DFT results

With PBEsol, we obtain for TiSiC2 (R3m) an elastic stiffness coefficient c13 of 102.7 GPa, an elastic stiffness coefficient c33 of 371.6 GPa, an elastic stiffness coefficient c44 of 23.73 GPa and a VRH Poisson's ratio of 0.349. Calculations on ordered Ga0.2Al0.8P (I-4m2) with PBE yield an elastic stiffness coefficient c13 of 59.48 GPa, an elastic stiffness coefficient c33 of 124.8 GPa, an elastic stiffness coefficient c44 of 61.34 GPa, a VRH Poisson's ratio of 0.254, a hardness (Vickers, empirical estimate) of 7.234 GPa and a polycrystalline longitudinal sound velocity of 7.412 km/s. Calculations on Ba2FeNbO6 (P4/mmm) with PBEsol (remark: not the ground state) yield an elastic stiffness coefficient c13 of 87.01 GPa, an elastic stiffness coefficient c33 of 150.7 GPa, an elastic stiffness coefficient c44 of 95.30 GPa, a largest local spin magnetic moment μ_spin of 3.292 μB and a VRH Poisson's ratio of 0.233. With PBEsol, we obtain for TiMoN2 (P-6m2) an elastic stiffness coefficient c13 of 146.0 GPa, an elastic stiffness coefficient c33 of 763.2 GPa, an elastic stiffness coefficient c44 of 222.2 GPa, a VRH Poisson's ratio of 0.221, a polycrystalline longitudinal sound velocity of 9.269 km/s and a transverse acoustic velocity vT in polycrystalline form of 5.550 km/s. With LDA, we obtain for Li2ZrMoO6 (R-3) an elastic stiffness coefficient c13 of 109.5 GPa, an elastic stiffness coefficient c33 of 252.6 GPa, an elastic stiffness coefficient c44 of 92.91 GPa, a VRH Poisson's ratio of 0.263, a polycrystalline longitudinal sound velocity of 7.347 km/s and a transverse acoustic velocity vT in polycrystalline form of 4.166 km/s.